DFT results

DFT-PBE run on ZrPtNiSi2 [F222] finished: lattice parameter a = 5.465 Å, b = 5.460 Å, cell length c = 10.10 Å, crystal density = 8.839 g cm⁻³, average nearest-neighbor distance = 2.459 Å, average distance d_avg from Pt to the 4 nearest atoms = 2.373 Å
DFT (r2SCAN) run on Ge3Si2 [Cm], B-for-Si substitution (next to 3 Ge and 1 Si), 25% B doping finished: lattice parameter a = 19.95 Å, b = 3.791 Å, cell length c = 5.465 Å, mean distance between the dopant and its 4 nearest neighbours = 2.122 Å, relative change in volume per atom = -8.023 %
DFT (r2SCAN) run on AlCu [P-6m2], Co substituting for Cu, 1 in 18 finished: lattice parameter a = 2.753 Å, cell length c = 4.007 Å, mean distance between the dopant and its 12 nearest neighbours = 2.635 Å, relative change in volume per atom = -0.779 %
DFT-PBEsol run on FeCr2S4 [I4_1/amd] finished: lattice parameter a = 6.859 Å, cell length c = 9.691 Å